DFT results

| compound | case | functional | remark | domain-wall motion barrier without the defect, for the same wall area [eV] |
|---|---|---|---|---|
| vacancy on the O sublattice at the 180° ferroelectric domain wall on (010) in polar orthorhombic (Pca2₁) HfO₂ | no sign change of the tetragonal X2⁻ mode, polar layers in register, net charge +2, defect at fractional position (0.25, 0.25, 0.25) of the nonpolar parent, O site with CN = 4, wall area 53 Å² per defect, wall migration by the shift-inside path (O stays in its cation tetrahedron) | r2SCAN+rVV10 | not checked against measurements | 0.264 |
| substitutional Mg on the Ga site at the 180° domain wall lying in the (21-30) plane of wurtzite GaN | IDB*, kink density 1 per 2.5 cells, wall displacement via kink migration, charge -1, wall coverage one defect per 87 Å² | LDA on r2SCAN+rVV10 geometries | not checked against measurements | 1.146 |
| N(O) substitutional point defect at the 180° domain wall with (010) wall plane in FE orthorhombic Pca2_1 HfO₂ | no sign change of the tetragonal X2⁻ mode, polar layers in register, net charge -1, defect at fractional position (0.25, 0.25, 0.25) of the nonpolar parent, O site with CN = 4, wall area 53 Å² per defect, wall migration by the shift-inside path (O stays in its cation tetrahedron) | HSE06 on r2SCAN+rVV10 geometries | not checked against measurements | 0.254 |
| vacant Ga site at the (10-10)-oriented 180° domain wall in w-GaN | IDB*-type inversion domain wall (zigzag), defect in the -3 charge state, areal defect density 1/99 Å⁻², flat-wall migration | HSE06 on r2SCAN+rVV10 geometries | not checked against measurements | 3.425 |
| Al in place of Hf at the 180° domain wall on (110) in polar orthorhombic (Pca21) Hf0.5Zr0.5O2 | with the tetragonal pattern reversed and the polar layers in register, cations ordered in planes that alternate along c, charge -1, defect at (0.5, 0.5, 0) of the non-polar parent's cell, one defect per 74 Å² of wall, wall moving with oxygen crossing the cation plane | r2SCAN+rVV10 | not checked against measurements; depends on the cell's width | 0.245 |
| Gd(Hf) substitutional point defect at the 180° domain wall with (100) wall plane in FE orthorhombic Pca2_1 Hf₀.₅Zr₀.₅O₂ | tetragonal distortion pattern retained, polar layers in registry, cations ordered in alternating (001) planes, q = -1, defect at fractional coordinates (0, 0, 0) of the nonpolar parent, 51 Å² of wall per defect, wall migration without O atoms leaving their cation tetrahedra | r2SCAN+rVV10 | not checked against measurements; depends on the cell's width | 0.281 |
| N in place of O at the 180° domain wall on (100) in polar orthorhombic (Pca21) Hf0.5Zr0.5O2 | with the tetragonal pattern reversed and the polar layers in register, cations ordered in planes that alternate along c, charge -1, defect at (0.25, 0.75, 0.25) of the non-polar parent's cell, 3-fold O site, one defect per 51 Å² of wall, wall moving with oxygen crossing the cation plane | LDA on r2SCAN+rVV10 geometries | not checked against measurements | 0.138 |
| Gd in place of Hf paired with a vacancy of O at the 180° domain wall on (010) in polar orthorhombic (Pca21) HfO2 | with the tetragonal pattern reversed and the polar layers in register, which is locally Pbca, charge +1, defect at (0, 0, 0) and (0.25, -0.25, -0.25) of the non-polar parent's cell, 3-fold O site, one defect per 53 Å² of wall, wall moving with oxygen crossing the cation plane | HSE06 on r2SCAN+rVV10 geometries | not checked against measurements | 0.930 |